{"formula": "Y4Ag3", "sg": "I4/mmm", "xc": "r²SCAN", "perceptual lightness L*": 74, "color coordinate a*": 2, "b* coordinate in CIELAB colour space": -4, "metric chroma C*ab": 4}
{"formula": "Mg2CuGa2", "sg": "C2/m", "xc": "r²SCAN", "unscreened Drude plasma energy [eV]": 6.38, "lowest principal unscreened plasma frequency [eV]": 5.67, "ħω of the lowest plasmon [eV]": 13.46, "LSPR quality factor −ε′/ε″ (λ = 633 nm)": 0.40, "solar absorptance of an opaque sample [%]": 29, "luminous transmittance T_lum for a 10 nm thin film [%]": 19}